## polar orthorhombic (Pca21) HfO2 with Ca on 3.12% of the cation sites and Ta on 6.25% of the cation sites, stress-free, one quasi-random Hf29Ta2CaO64 cell, single domain, axis 1 the long one and 3 along the polarization as counted from fluorite
HSE06 results
remark: not checked against measurements
d33: -1.5 pm/V
d31: -4.5 pm/V
d32: -1.5 pm/V
d15: -3.4 pm/V
d24: 5.9 pm/V
effective d33,f of a film clamped by its substrate, along c: -3.15 pm/V

## polar Pca2₁ phase of ZrO2 with 6.25 cat.% Na and compensating vacancies on 4.69% of O sites, σ = 0, Zr30Na2O61 SQS (one configuration), monodomain, direction 1 = longest axis, direction 3 = +P defined from the fluorite structure
PBEsol results
remark: not checked against measurements
d33: -0.7 pm/V
d31: -0.3 pm/V
d32: -4.0 pm/V
d15: 0.5 pm/V
d24: 9.7 pm/V
effective d33,f of a film clamped by its substrate, along c: -2.15 pm/V

## wurtzite GaN with Be on 8.33% of the cation sites and Hf on 8.33% of the cation sites, stress-free, one quasi-random Ga40Be4Hf4N48 cell, single domain
r2SCAN+rVV10 results
remark: this method missed its lab check
d33: 4.0 pm/V
d31: -1.8 pm/V
d15: -3.0 pm/V
effective d33,f of a film clamped by its substrate, along c: 2.81 pm/V

## polar orthorhombic HfO2 (No. 29) with 3.12% of the anions replaced by C and 3.12% of the O sites vacant to balance charge, stress-free Hf32C2O60 cell, monodomain, 1 = long axis, 3 = polarization direction with fluorite as the nonpolar reference
HSE06 results
remark: not checked against measurements
d33: -1.6 pm/V
d31: -3.4 pm/V
d32: -0.8 pm/V
d15: -1.3 pm/V
d24: 7.1 pm/V
effective d33,f of a film clamped by its substrate, along c: -2.75 pm/V

## polar Pca2₁ phase of HfO2 with 6.25 cat.% Tb and compensating vacancies on 1.56% of O sites, σ = 0, Hf30Tb2O63 SQS (one configuration), monodomain, direction 1 = longest axis, direction 3 = +P defined from the fluorite structure
PBEsol results
remark: not checked against measurements
d33: -2.2 pm/V
d31: -2.1 pm/V
d32: -2.1 pm/V
d15: -2.5 pm/V
d24: 7.6 pm/V
effective d33,f of a film clamped by its substrate, along c: -3.53 pm/V

## wurtzite ZnO with Y on 4.17% of the cation sites and compensating vacancies on 2.08% of the cation sites, stress-free, one quasi-random Zn45Y2O48 cell, single domain
LDA results
remark: the same calculation in r2SCAN+rVV10 missed its lab check
d33: 12.1 pm/V
d31: -5.8 pm/V
d15: -12.7 pm/V
effective d33,f of a film clamped by its substrate, along c: 6.33 pm/V

## polar orthorhombic (Pca21) HfO2 with Sr on 6.25% of the cation sites and Ta on 12.5% of the cation sites, stress-free, one quasi-random Hf26Ta4Sr2O64 cell, single domain, axis 1 the long one and 3 along the polarization as counted from fluorite
HSE06 results
remark: not checked against measurements
d33: -1.0 pm/V
d31: -8.6 pm/V
d32: -1.6 pm/V
d15: -5.1 pm/V
d24: 7.4 pm/V
effective d33,f of a film clamped by its substrate, along c: -3.29 pm/V

## Hf0.5Zr0.5O2 in the polar orthorhombic Pca2_1 structure with Al replacing 6.25% and Ti replacing 3.12% of the cations, charge-balanced by vacancies on 1.56% of the O sites, σ = 0, Zr15Hf14Al2TiO63 SQS (one configuration), monodomain, direction 1 = longest axis, direction 3 = +P defined from the fluorite structure
LDA results
remark: not checked against measurements; uncertain, as one strain is very soft
d33: -2.2 pm/V
d31: -1.4 pm/V
d32: -2.4 pm/V
d15: -1.7 pm/V
d24: 13.5 pm/V

## polar o-HfO2 co-doped on the cation sublattice with Sr (3.12%) and Nb (6.25%), σ = 0, Hf29Nb2SrO64 SQS (one configuration), monodomain, direction 1 = longest axis, direction 3 = +P defined from the fluorite structure
LDA results
remark: not checked against measurements
d33: -2.6 pm/V
d31: -1.8 pm/V
d32: -1.8 pm/V
d15: -1.5 pm/V
d24: 8.4 pm/V
effective d33,f of a film clamped by its substrate, along c: -3.91 pm/V

## polar orthorhombic (Pca21) HfO2 with Sr on 3.12% of the cation sites, compensating vacancies on 1.56% of the O sites and uncompensated vacancies on 3.12% of the O sites, stress-free, one quasi-random Hf31SrO61 cell, single domain, axis 1 the long one and 3 along the polarization as counted from fluorite
r2SCAN results
remark: not checked against measurements
d33: -2.2 pm/V
d31: -3.0 pm/V
d32: -1.9 pm/V
d15: -3.4 pm/V
d24: 5.8 pm/V
effective d33,f of a film clamped by its substrate, along c: -3.71 pm/V